Compound	Space group	System	Functional	IP [eV]
2H-lead iodide	P-3m1	freestanding sheet, 2 ML	r²SCAN+rVV10	6.5